Computed values

Hf3Ni4Si4 (Immm), Y substituting for Hf (6-fold site), 1 in 9; DFT (PBEsol); energy of substitution -0.01 eV
HfNi2Si2 (I4/mmm, tetragonal), substitutional germanium impurity at the nickel site, substitution level 1/10; DFT (PBEsol); energy of substitution 2.24 eV
Ca2Pt3PdZn4 (C222), Al substituting for Zn (site 2 of 3), 1 in 12; PET-OMAD-S (machine-learned potential); energy of substitution -0.80 eV
Sr8Sb5Te (I-4, tetragonal), substitutional calcium impurity at the strontium site (site 1 of 2), substitution level 1/16; r2SCAN meta-GGA; energy of substitution 0.21 eV
triclinic La2W2O9, substitutional lutetium impurity at the tungsten site (6-fold site), substitution level 1/4; r2SCAN meta-GGA; energy of substitution 4.21 eV
MgYCu4 (F-43m, cubic), substitutional nickel impurity at the copper site, substitution level 1/16; r²SCAN+rVV10 (remark: doubtful); energy of substitution -0.05 eV
Ga5AlP4Sb2 (Pmm2, orthorhombic), substitutional selenium impurity at the antimony site, substitution level 1/8; DFT (PBEsol); energy of substitution -0.31 eV
Hf2Ge (I4/mcm, tetragonal), substitutional gold impurity at the germanium site, substitution level 1/8; PET-OMat-S (machine-learned potential); energy of substitution 1.15 eV
Gd2Ni12As7 (P-6, hexagonal), substitutional scandium impurity at the gadolinium site (18-fold site), substitution level 1/4; SevenNet-0 (machine-learned potential); energy of substitution 0.52 eV
LiScRhSb (F-43m), Ru substituting for Rh, 1 in 8; r²SCAN+rVV10; energy of substitution 1.18 eV
Ga5AlSb6 (Pm, monoclinic), substitutional tellurium impurity at the antimony site (site 5 of 6), substitution level 1/12; TM (remark: doubtful: it includes the strain energy of another functional's geometry); energy of substitution 0.28 eV
Fe2CoSn3 (Cmmm, orthorhombic), substitutional palladium impurity at the cobalt site, substitution level 1/6; DFT (PBEsol); energy of substitution -0.35 eV